Q: What does one-shot HSE06 on r2SCAN+rVV10 orbitals and geometries give for a free-standing (111) slab of polar orthorhombic (Pca21) ZrO₂ with 5 cation layers (polar c axis, -1.5% in-plane biaxial strain, unpassivated) (remark: not checked against measurements; includes the effect of the field from its faces' net charge)?
A: The surface excess energy per unit area, averaged over both sides and referenced to the equally strained crystal is 1.188 J/m² and the relative energy (unstrained monoclinic P21/c bulk taken as zero) is 407.6 meV per cation.

Q: What does r2SCAN on r2SCAN+rVV10 geometries give for a free-standing (101) film of 8 cation layers cut from polar orthorhombic (Pca21) HfO2 (polar axis c, at +1.5% biaxial strain, bare) (remark: not checked against measurements; includes the effect of the field from its faces' net charge; it may have no barrier to the lower form; only metastable)?
A: The surface excess energy per unit area, averaged over both sides and referenced to the equally strained crystal is 2.014 J/m² and the relative energy (unstrained monoclinic P21/c bulk taken as zero) is 663.2 meV per cation.

Q: What does PBEsol on r2SCAN+rVV10 geometries give for a free-standing (011) slab of polar orthorhombic (Pca21) Hf₀.₅Zr₀.₅O₂ with 8 cation layers (P ∥ c, alternating Hf/Zr planes, 3 H₂O(ads)/37 Å² on each face) (remark: not checked against measurements; includes the effect of the field from its faces' net charge)?
A: The surface excess energy per unit area relative to the parent crystal and gaseous H₂O at 0 K, averaged over both sides is -0.074 J/m² and the E_form from bulk monoclinic P21/c and free molecular H₂O at 0 K is 33.6 meV per cation.